First-principles data

## CaF2 (calcium difluoride) [Pnma, No. 62], uniaxial strain ∥ [010]: -2%
r2SCAN meta-GGA results
distance from calcium to the furthest atom in its first coordination sphere: 2.425 Å
mean strain normal to the load axis: 0.515 %

## Zn2CaNSb [Pmmm, No. 47], pressurized to 3 GPa
DFT (PBEsol) results
distance from calcium to the furthest atom in its first coordination sphere: 2.442 Å
relative change in volume ΔV/V0: -3.504 %